We ran r²SCAN on Ti at the Σ13 (431)[-111] symmetric tilt grain boundary in bcc Mo (0.99 solute atoms per nm²) (remark: this method missed its lab check; the solute's site lies off the boundary plane) and found that its minimum segregation energy over all sites, relative to the most stable bulk Mo site (negative if bound) is -0.04 eV.